## gas-phase reaction SnCpCl3 → SnCpCl2 + Cl
a collision-limit estimate on PBE0-D3(BJ) results
remark: not checked against measurements
upper bound on log10(k∞/s⁻¹) at 200 °C: -20.2
upper bound on log10(k∞/s⁻¹) at 300 °C: -13.6
upper bound on log10(k∞/s⁻¹) at 400 °C: -9.0

## gas-phase reaction TiF4(NCMe) → TiF4 + MeCN, NCMe: acetonitrile
a collision-limit estimate on ωB97M(2)//PBE0-D3(BJ) results
remark: not checked against measurements
upper bound on log10(k∞/s⁻¹) at 200 °C: 11.3
upper bound on log10(k∞/s⁻¹) at 300 °C: 12.3
upper bound on log10(k∞/s⁻¹) at 400 °C: 13.0

## gas-phase reaction ScCl3(thf) → ScCl3 + THF, thf: tetrahydrofuran
a collision-limit estimate on PBE0-D3(BJ) results
remark: not checked against measurements
upper bound on log10(k∞/s⁻¹) at 200 °C: 0.9
upper bound on log10(k∞/s⁻¹) at 300 °C: 3.9
upper bound on log10(k∞/s⁻¹) at 400 °C: 6.0

## gas-phase reaction Ni(CO)3(PH3) → Ni(CO)2(PH3) + CO
a collision-limit estimate on PBE0-D3(BJ) results
remark: not checked against measurements
upper bound on log10(k∞/s⁻¹) at 200 °C: 5.1
upper bound on log10(k∞/s⁻¹) at 300 °C: 7.4
upper bound on log10(k∞/s⁻¹) at 400 °C: 9.0

## gas-phase reaction Rh(tfac)3 → Rh(tfac)2 + tfac, tfac: trifluoroacetylacetonato
a collision-limit estimate on PBE0-D3(BJ) results
remark: not checked against measurements
upper bound on log10(k∞/s⁻¹) at 200 °C: -9.3
upper bound on log10(k∞/s⁻¹) at 300 °C: -3.8
upper bound on log10(k∞/s⁻¹) at 400 °C: 0.1

## gas-phase reaction GeH2Br2 → GeHBr2 + H
a collision-limit estimate on PBE0-D3(BJ) results
remark: not checked against measurements
upper bound on log10(k∞/s⁻¹) at 200 °C: -17.6
upper bound on log10(k∞/s⁻¹) at 300 °C: -11.5
upper bound on log10(k∞/s⁻¹) at 400 °C: -7.3

## the gas-phase reaction SbH2(NEt2) → SbH2 + NEt2
a collision-limit estimate on ωB97M(2)//PBE0-D3(BJ) results
remark: not checked against measurements
upper bound on log10(k∞/s⁻¹) at 200 °C: -4.0
upper bound on log10(k∞/s⁻¹) at 300 °C: -0.1
upper bound on log10(k∞/s⁻¹) at 400 °C: 2.6

## gas-phase reaction TiCl4(NMe3) → TiCl4 + NMe3
a collision-limit estimate on ωB97M-V//PBE0-D3(BJ) results
remark: not checked against measurements
upper bound on log10(k∞/s⁻¹) at 200 °C: 11.2
upper bound on log10(k∞/s⁻¹) at 300 °C: 12.5

## gas-phase reaction Ru(acac)2(CO)2 → Ru(acac)(CO)2 + acac, acac: acetylacetonato
a collision-limit estimate on CCSD(T)//PBE0-D3(BJ) results
remark: not checked against measurements
upper bound on log10(k∞/s⁻¹) at 200 °C: -13.5
upper bound on log10(k∞/s⁻¹) at 300 °C: -7.3
upper bound on log10(k∞/s⁻¹) at 400 °C: -3.0

## the gas-phase reaction GaMe3(OH2) → GaMe3 + H2O
a collision-limit estimate on r2SCAN-D4//PBE0-D3(BJ) results
remark: not checked against measurements
upper bound on log10(k∞/s⁻¹) at 200 °C: 11.9
upper bound on log10(k∞/s⁻¹) at 300 °C: 12.6
upper bound on log10(k∞/s⁻¹) at 400 °C: 13.1

## the gas-phase reaction BH2I → BH2 + I
a collision-limit estimate on r2SCAN-D4//PBE0-D3(BJ) results
remark: not checked against measurements
upper bound on log10(k∞/s⁻¹) at 200 °C: -22.3
upper bound on log10(k∞/s⁻¹) at 300 °C: -15.6
upper bound on log10(k∞/s⁻¹) at 400 °C: -10.8

## the gas-phase reaction Mo(vtms)(CO)5 → Mo(CO)5 + SiMe3(vinyl), vtms: vinyltrimethylsilane
a collision-limit estimate on CCSD(T)//PBE0-D3(BJ) results
remark: not checked against measurements
upper bound on log10(k∞/s⁻¹) at 200 °C: 5.2
upper bound on log10(k∞/s⁻¹) at 300 °C: 7.7
upper bound on log10(k∞/s⁻¹) at 400 °C: 9.5

## the gas-phase reaction RhCp(CO)(OH2) → RhCp(OH2) + CO
a collision-limit estimate on r2SCAN-D4//PBE0-D3(BJ) results
remark: not checked against measurements
upper bound on log10(k∞/s⁻¹) at 200 °C: -7.5
upper bound on log10(k∞/s⁻¹) at 300 °C: -2.9
upper bound on log10(k∞/s⁻¹) at 400 °C: 0.3

## gas-phase reaction [LiBr]2 → 2 LiBr
a collision-limit estimate on PBE0-D3(BJ) results
remark: not checked against measurements
upper bound on log10(k∞/s⁻¹) at 200 °C: -6.1
upper bound on log10(k∞/s⁻¹) at 300 °C: -2.2
upper bound on log10(k∞/s⁻¹) at 400 °C: 0.5

## gas-phase reaction [TaI5]2 → 2 TaI5
a collision-limit estimate on ωB97M-V//PBE0-D3(BJ) results
remark: not checked against measurements; at the collision or kT/h limit
upper bound on log10(k∞/s⁻¹) at 300 °C: 13.1

## gas-phase reaction SnF4(py) → SnF4 + pyridine, py: pyridine
a collision-limit estimate on ωB97M-V//PBE0-D3(BJ) results
remark: not checked against measurements
upper bound on log10(k∞/s⁻¹) at 200 °C: 4.1
upper bound on log10(k∞/s⁻¹) at 300 °C: 6.5
upper bound on log10(k∞/s⁻¹) at 400 °C: 8.2